formula; space group; system; theory; remark; result
Cl on N's site beside a vacancy of N in free-standing monolayer h-BN; -; -; dielectric-dependent range-separated hybrid r2SCAN; -; "lowest-energy charge state for a mid-gap Fermi level 0.00 e; upper end of the range of stable charges 1 e; most negative stable charge state -1 e"
aluminum nitride; -; As-on-Al substitution, μ_tot(q = 0) = 0 μB, μ_tot(q = -1) = 1 μB; HSE06 hybrid DFT; one charge is never the lowest (negative U); "(0/1-) CTL above the VBM 4.65 eV; (0/1-) CTL below the CBM 0.95 eV"
reaction chd* → cyclo[CH2CHCHCHCHCH]* + H* on Ir(111) precovered with 2.5 Me-amd per nm²; -; 1.61 nm² cell, Me-amd: N,N'-dimethylacetamidinate, chd: 1,3-cyclohexadiene; optB88-vdW//rev-vdW-DF2; "the same calculation in rev-vdW-DF2 missed its lab check on clean surfaces' barriers; any barrier to entering the layer is left out"; apparent activation barrier, referenced to the gas-phase reactant -0.71 eV
gallium(III) nitride; -; pair made of a Mn-on-Ga substitution and a H interstitial defect, charge +1, spin 2, about Cs symmetry, nucleus: Ga with 4 N at 1.92 to 1.99 Å, 2.78 Å from the atom with the most spin; PBEsol on HSE06 geometries; -; "CQ(⁶⁹Ga) 17.8 MHz; site spin magnetisation (Voronoi-cell integration) 0.009 electrons"
outward migration of fluorine at the Si/Ti-terminated (0001) surface of Ti5Si3; -; fluorine at 2.1 atoms per nm², moving from its lowest energy minimum at depths of 2.15 to 4.3 Å to its lowest at depths up to 2.15 Å; RPBE on rescaled rev-vdW-DF2 geometries; not checked against measurements; ZPE-uncorrected overall barrier 1.75 eV
ceria (CeO2); Fm-3m; interstitial Ar; DD-RSH-CAM; "the carriers may be the host's own; r2SCAN misplaces the host's 4f levels; a lower state may be missing; the guest may have taken a host atom's site; this method missed its lab check"; "(2+/0) CTL above the VBM 1.01 eV; (2+/0) CTL below the CBM 4.12 eV"
AlClF2_ads → AlClF_ads + F_ads on aluminum-terminated NiAl(100); -; -; harmonic transition-state theory on RPBE//rev-vdW-DF2; -; "decadic logarithm of the forward rate coefficient in s⁻¹ at 200 °C 9.6; decadic logarithm of the forward rate coefficient in s⁻¹ at 300 °C 10.2; decadic logarithm of the forward rate coefficient in s⁻¹ at 400 °C 10.6; log10(k_rev/s⁻¹) at 300 °C, per site at unit coverages 8.8; log10 of the probability of reaction per surface impingement from the gas at 300 °C 0.0"
aqueous cleavage of the Si-O bond of SiF-O at a corner of the cube Si8O12, whose other corners bear H (a cluster model of SiO2) by HF; -; plus 3 explicit H2O, etchant conc. 1 M, proceeding associatively; PBE0-D3(BJ)/SMD//B3LYP-D4; "this method missed its lab check; the change with temperature is unreliable"; base-10 logarithm of the per-bond Eyring rate in s⁻¹ at 80 °C and an etchant concentration of 1 mol L⁻¹ 1.3
initially bare Si(111), with adatoms and rest atoms (2×2), after adsorbing 1.3 I per nm²; -; reaction 1/2 I2(g) → I(surface), 1.53 nm² cell; r2SCAN+rVV10; "this method missed its lab check on metals; a rebuilt layer, which a real surface needn't reach"; average ΔE of reaction over the coverage range from zero to the present coverage -2.14 eV
the aqueous cleavage of the Si-Ge bond of Si(GeH3)(OH)2-GeH3 (a cluster model of SiGe) by OH⁻; -; 2 further explicit waters, etchant at 1 mol/L, associative path; PBE0-D3(BJ)/SMD//B3LYP-D4; "this method missed its lab check; the change with temperature is unreliable; ωB97M-V's barriers for Ge and SiGe are far above those from measured etch rates"; base-10 logarithm of the per-bond Eyring rate in s⁻¹ at 80 °C and an etchant concentration of 1 mol L⁻¹ 4.0
a-InGaZnO (In:Ga:Zn = 1:1:2); -; "O atom (neighbours Zn at 1.96 Å (which has 4 O), Zn at 1.98 Å (4 O), Zn at 2.01 Å (4 O), In at 2.20 Å (6 O); 2.57 Å from the defect) at an O vacancy (charge 0; the missing O was bonded to 1 Ga and 3 Zn; nearest metals Ga at 1.4 Å, Zn at 1.7 Å, Zn at 2.0 Å, Zn at 2.2 Å and In at 2.9 Å), 1 eV line broadening, absolute energy scale set by the measured peak of ZnO"; LAK with a full core hole on r2SCAN geometries; "not checked against measurements; a learned potential made the glass"; "σ_peak (O K-edge absorption, 1st of 4 peaks) 1.28 Mb; O K-edge absorption cross section at the 2nd of 4 peaks 0.56 Mb; σ_peak (O K-edge XAS, peak 3 of 4) 0.60 Mb; O K-edge NEXAFS peak height (absolute cross section, 4th of 4 peaks) 0.67 Mb"
amorphous indium-gallium oxide (2:1 In:Ga); -; "In atom (bonded to 4 O and 1 H; to 5 O without the defect; 1.95 Å from the defect) at an O vacancy holding two H (charge 0; as two H on metals; the missing O was bonded to 2 In and 2 Ga; nearest metals Ga at 2.0 Å, Ga at 2.0 Å, In at 2.6 Å, In at 2.6 Å and Ga at 3.5 Å)"; HSE06 on r2SCAN geometries; "such values missed their lab check, which had only other elements; a learned potential made the glass"; QCC C_Q for In-115 -285 MHz
hafnium mononitride; Fm-3m, No. 225; Be-on-N substitution, chemical potentials bounded by the elemental phases or spontaneous vacancy formation, competing compounds not considered; RPBE on r2SCAN geometries; not checked against measurements; "Be impurity formation energy in the Hf-rich limit, referenced to bulk Be 1.11 eV; Be impurity formation energy in the N-rich limit, referenced to bulk Be 1.88 eV"
magnesia; -; pair made of an Al-on-Mg substitution and a Mg vacancy defect, in the q = -1 charge state; r2SCAN meta-GGA; such values missed their lab check, which had only other elements; "Mg 2p binding-energy shift from the defect-free crystal in the initial-state approximation (average of 2 atoms 3.2 Å from the defect center) -0.24 eV; Mg 2p binding-energy shift from the defect-free crystal in the initial-state approximation (average of 2 atoms 3.8 Å from the defect center) -0.54 eV; initial-state chemical shift of the magnesium 2p binding energy for one atom 4.3 Å from the centre of the defect, referenced to the perfect lattice -0.52 eV; Mg 2p binding-energy shift from the defect-free crystal in the initial-state approximation (average of 2 atoms 4.5 Å from the defect center) -0.66 eV; Mg 2p binding-energy shift from the defect-free crystal in the initial-state approximation (average of 2 atoms 5.3 Å from the defect center) -0.65 eV"
a-As2Se3; -; one CO2 molecule, at one cell's bottleneck, in a ring of 9 As and 8 Se atoms, centred 2.72 Å from the nearest atom of the undisturbed glass, closest contact O to As 2.80 Å, at the transition state; r2SCAN+rVV10; "a learned potential made the glass; a lower path may be missing"; "sum of the net Bader charges of the molecule's atoms -0.11 e; max. bond length (molecule) 1.171 Å; max. atomic displ. (host atoms) 0.99 Å; strain energy of the glass network 0.54 eV"
Ge-Si bond breaking by HF(aq) plus H3O⁺(aq) in SiGe modeled as a GeH3-SiH3 cluster; -; explicit solvation by 3 extra waters, 1 molar etchant in preassociated form, direct channel, not via an adduct; r2SCAN-D4/SMD//B3LYP-D4; this method missed its lab check; "Gibbs free energy of association of the separated reactants into the reactant complex at 25 °C 31.8 kJ mol⁻¹; ΔG(TS) vs. isolated reactants at 25 °C (Ge–F formation, Ge–Si scission, 3 H transfers) 182.5 kJ mol⁻¹; relative Gibbs energy of the post-reaction complex (25 °C, separated reactants as zero) 16.5 kJ mol⁻¹"
one H2S molecule on free-standing graphene with a six-atom hole (one ring) whose 6 rim atoms each carry one H; -; at the transition state for passing through; r2SCAN+rVV10; -; aperture expansion (mean in-plane nearest-neighbor displacement away from the guest) 0.16 Å
hydroxylated α-cristobalite SiO2(101) surface with a single-silanol density of 4.9 OH/nm²; -; etch step (*O)3SiF + HF(g) + HF(g) → (*O)2SiF2 + *OH + HF(g) (HF breaking the Si-O back bond, with a second HF as the proton's relay), 1.63 nm² slab cell; transition-state theory on r2SCAN+rVV10; this method missed its lab check on barriers; "log10 k (k in s⁻¹) at 25 °C, starting from the adsorbed state -10.9; log10 k (k in s⁻¹) at 250 °C, starting from the adsorbed state -1.1; log10 k (k in s⁻¹) at 600 °C, starting from the adsorbed state 4.1"
m-hafnia; -; pair made of a Lu-on-Hf substitution and a Li interstitial defect, charge +1, spin 1/2, about C1 symmetry, nucleus: O with 2 Hf at 2.14 to 2.16 Å and 1 Lu at 2.31 Å, with the most spin; r2SCAN on HSE06 geometries; -; "eQV_zz/h at the ¹⁷O nucleus -10.9 MHz; site spin magnetisation (Voronoi-cell integration) 0.614 electrons"
amorphous indium-gallium oxide (1:5 In:Ga); -; "Ga atom (neighbours O at 1.79, 1.88 and 1.90 Å; nearest metal Ga at 2.96 Å; 2.49 Å from the defect) with the most spin in its sphere at an O vacancy holding one H (charge 0; as H on metal; the missing O was bonded to 4 Ga; nearest metals Ga at 1.9 Å, Ga at 2.1 Å, Ga at 2.5 Å, Ga at 2.5 Å and Ga at 2.6 Å)"; r2SCAN meta-GGA; "a learned potential made the glass; it may ionize in a larger cell; this form is never the stable one in HSE06"; "integrated s spin density within the atom's PAW sphere 0.128 electrons; α minus β p-electron population in the atom's PAW sphere 0.116 electrons; d spin density integrated over the atom's PAW sphere 0.009 electrons"
molybdenum disilicide; I4/mmm, No. 139; Pd-on-Si substitution, chemical potentials bounded by the elemental phases or spontaneous vacancy formation, competing compounds not considered; optB86b-vdW on r2SCAN geometries; "not checked against measurements; may not be converged with the cell's size"; "Pd impurity formation energy in the Mo-rich limit, referenced to bulk Pd 1.31 eV; Pd impurity formation energy in the Si-rich limit, referenced to bulk Pd 2.00 eV"
Si on Ga's site with added H near the interface of Al2SiO5 on GaN(0001); -; 3.5 Å deep in GaN, interface 1, Ga-face (0001) GaN/Al2SiO5; HSE06 hybrid DFT; "one site in one model; one charge is only metastable; the passivant doesn't stay bonded at the defect; this method missed its lab check"; +2/+1 CTL relative to the GaN VBM 3.53 eV
a single Cr adatom on Au(111); -; -; RPBE; the same calculation in r2SCAN+rVV10 missed its lab check on barriers; hopping diffusion barrier E_hop along the lowest-barrier direction 0.046 eV
amorphous indium-zinc oxide (1:5 In:Zn); -; "O atom (bonded to 1 In and 3 Zn; 3.95 Å from the defect) at an O vacancy holding two H (charge +2; as one H on metal and a hydroxyl; the missing O was bonded to 4 Zn; nearest metals Zn at 1.9 Å, Zn at 2.0 Å, Zn at 2.2 Å, Zn at 2.4 Å and Zn at 2.7 Å)"; r2SCAN meta-GGA; "not checked against measurements; a learned potential made the glass; without the cell's charged background, about 0.2 eV higher per unit of positive charge; with the core hole its sign may differ"; "initial-state oxygen 1s core-electron binding energy minus its mean value in the film without defects -0.04 eV; ΔEB(O 1s, initial state) with respect to the same site in the defect-free cell -0.02 eV"
Li atom dissolved interstitially in amorphous Ru50Zr50; -; initially placed in the largest voids and relaxed, averaged over sites; PBEsol on r2SCAN geometries; "not checked against measurements; a learned potential made the glass"; "E_sol (ref. bulk Li) 0.47 eV; E_sol at the saddle point of the easiest hop, referenced to bulk Li 1.35 eV"
bare GaAs(110); -; "Si atom (in Cl3Si; bonded to 3 Cl, and to As of the surface) of the adsorbed product of the step Si2Cl6 → SiCl3* + SiCl3* (SiCl3 = trichlorosilyl), coverage 0.74 per nm²"; HSE06 ΔSCF on r2SCAN+rVV10 geometries; "not checked against measurements; the product may have lower forms"; Si 2p3/2 core-electron binding energy shift (ΔCEBE) relative to Si bound to 3 Cl and Si in an isolated Si2Cl6 molecule -1.39 eV
HZO; Pc, No. 7; pair made of a La-on-Hf substitution and a Ti-on-Hf substitution, polar orthorhombic phase, Hf and Zr in alternate (001) planes, charge 0, spin 1/2, about C1 symmetry, nucleus: Hf with 7 O at 2.09 to 2.19 Å, 2.13 Å from the atom with the most spin; DD-PBE0 on HSE06 geometries; "hardly checked against measurements for such a metal; a lower, rearranged state exists; the isotropic part lacks core polarization"; "¹⁷⁷Hf isotropic hyperfine parameter a_iso -16.6 MHz; dipolar ¹⁷⁷Hf hyperfine coupling constant T (A∥ = a_iso + 2T) -0.48 MHz"
aqueous conversion of [Mn(C3H2O4)(OH)(H2O)3]⁻ (trigonal bipyramidal, sextet, ligand bound by 1 carboxyl O) to [Mn(C3H2O4)(OH)(H2O)2]⁻ (trigonal bipyramidal, sextet, ligand bound by 2 carboxyl O); -; "balanced by liquid water; ligand, in any protonation state: malonate"; LC-ωPBE-D3(BJ)/SMD//B3LYP-D4 with no outer waters; not checked against measurements; standard Gibbs energy difference (products − reactants) at 25 °C -20.7 kJ mol⁻¹
InGaZnO4 (R3m) with Sb on 11.1% of the Zn sites (1.4×10²¹ cm⁻³); -; crystal with Ga and Zn in separate layers, periodic array of neutral dopants, at the undoped r2SCAN lattice, site symmetry m, no spin-orbit coupling; r2SCAN meta-GGA; "not checked against measurements; another form is close in energy, and other methods may prefer it"; "EF − EC (rigid-band approximation, undoped host at the same electron concentration) 1.338 eV; D(EF) for rigid bands of the pure host at matched electron density 2.1e+21 per eV per cm³"
hydrogen interstitial close to the amorphous ZrO2/amorphous Al2O3 interface; -; host a-Al2O3, depth from interface 2: 0.3 Å, bonded neighbors: 1 O at q = +1, 2 Zr at q = -1; HSE06 hybrid DFT; one site in one model; "total spin moment in charge state +1 0.00 μB; shortest bond length of the H atom, to O, charge state +1 0.964 Å; IAO-based partial atomic charge on H at total charge +1 0.38 e"
palladium silicide; P-62m, No. 189; Zn interstitial migration; r2SCAN meta-GGA; -; "Bader charge on Zn in the most stable configuration 0.40 e; μ(Zn) in the lowest-energy state 0 μB; ΔV_rel (ground state) 15.7 Å³; shortest Zn–Pd interatomic distance in the most stable configuration 2.46 Å; shortest Zn–Si interatomic distance in the most stable configuration 2.61 Å"
the aqueous cleavage of the Si-N bond of SiF2-NH in the ring SiF2NH(SiH2NH)3 (a cluster model of silicon nitride) by H3PO4; -; 3 further explicit waters, etchant at 1 mol/L, a second alternative to the lowest path found, associative path; PBE0-D3(BJ)/SMD//B3LYP-D4; "this method missed its lab check; ωB97M-V's Si-N barriers are far below those from measured etch rates"; ΔG‡(25 °C, largest rise from reactants or any earlier minimum) 51.5 kJ mol⁻¹